GGA-PBE predicts that monoclinic MgZn$_{5}$GaAl$_{3}$O$_{12}$ [Cm] has a hole mass (harmonic mean over directions) of 1.420 m_e and an energy of mixing from Zn6GaAl3O12 and Mg6GaAl3O12 in the Cm structure of 0.111 meV/atom.

r²SCAN predicts that monoclinic Hf$_{2}$Al$_{3}$NbC$_{6}$ [C2] (remark: doubtful: it includes the strain energy of another functional's geometry) has a formation energy of -0.2 eV per atom.

SCAN predicts that a (110)-oriented surface of cubic AlAs (10.1 Å slab) has a computed band gap of 1.1 eV. In the lab, bulk AlAs (cubic, F-43m) shows a band gap of 2.16 eV (indirect).

GGA-PBEsol predicts that tetragonal CaZn$_{5}$B$_{2}$N$_{6}$ [I4/mmm] (remark: doubtful: it includes the strain energy of another functional's geometry) has a formation energy of -0.4 eV per atom.